crystal, case, theory, remark, NQCC C_Q for Ga-71 [MHz]
underdense amorphous InGaZnO₄ of density 4.75 g/cm³, "Ga atom (bonded to 4 O at 1.81 to 1.88 Å) (the higher in coupling of 2 such), quenched sample no. 1, free of defects", r²SCAN with semicore states, such values missed their lab check; a learned potential made the glass, 18.3